With QSGW, we obtain for rutile SnO<sub>2</sub> (+3.6% uniaxial strain along [001]) a calculated band-gap energy of 3.61 eV. Measurements on unstrained SnO2 (tetragonal, P42/mnm) find a band gap of 3.6 eV.
Calculations on Sc<sub>3</sub>NiPt<sub>2</sub> [#164] with GGA-PBEsol yield a near-Fermi-level density of states (DOS, window half-width ≈ 0.4 eV) of 0.661 states/eV per atom and a formation energy referenced to the Pm-3m phases of ScNi and ScPt of -15.99 meV per atom.
With r²SCAN, we obtain for KYSe<sub>2</sub> [#164] a density ρ of 4.026 g/cm^3, a mean nearest-neighbour (NN) spacing of 3.003 angstrom, a lattice parameter a of 4.165 angstrom, a unit cell dimension c of 7.851 angstrom and an average nearest-neighbor distance at the 6-coordinate Y site of 2.889 angstrom.
With GGA-PBEsol, we obtain for Mn<sub>3</sub>Pb [#194] a compression modulus of 133 GPa.